Calculations on W2MoO9 (space group P-3m1) with SevenNet-l3i5 (machine-learned potential) yield a mean atomic volume of 14.4 Å³/atom. Calculations on Ti2CuAl (space group Pmmm, No. 47) with DFT-PBE (remark: without LO-TO splitting) yield a top zone-centre optical mode of 331 cm^-1. Calculations on rhombohedral graphite (carbon) (space group R-3m, No. 166) (started as R-3m (form 2)) with rev-vdW-DF2 yield a D_calc of 2.288 g cm⁻³, a mean NN distance of 1.425 angstrom, a cell length a of 2.468 angstrom, a lattice parameter c of 9.913 angstrom and a minimum distance from C to any other atom of 1.425 angstrom. As measured, C (R-3m) has a = 2.461, c = 10.064 Å (graphite β, rhombohedral, 298 K). As measured, C (pyrolytic carbon) has a density of 2.21 g/cm³. Calculations on ordered Ta0.5Nb0.5Co3 (space group P4/mmm, No. 123) (+1% uniaxial strain along [100]) with DFT-PBEsol yield a density of states N(E) averaged over approximately E_F ± 0.2 eV of 0.999 states/eV per atom, an E(ε) − E(0) of 1.000 meV atom⁻¹ and a uniaxial stress σ (positive in tension) of 2.864 GPa. With DFT-PBEsol, we obtain for TaNb2VO10 (space group Pm, No. 6) (-1.5% uniaxial strain along [100], other dimensions held) a mean NN distance of 1.832 angstrom, a shortest bond length from Ta to its first coordination sphere of 1.886 angstrom and a first-shell Ta bond distance (max.) of 2.169 angstrom. Calculations on InBP2 (space group P-6m2) with DFT (LDA) yield an average v_F of 3.320 10⁵ m/s. Calculations on bismuth iron oxide (space group R3c, No. 161) (spins alternating (0001) planes) with DFT-PBE yield a calculated direct band gap of 0.908 eV. With PET-OMat-S (machine-learned potential), we obtain for titanium monoaluminide (space group P-6m2, No. 187) (-0.8% biaxial strain in the (11-20) plane) an E(ε) − E(0) of 1.583 meV atom⁻¹ and an average in-plane stress (tensile positive) of -1.613 GPa.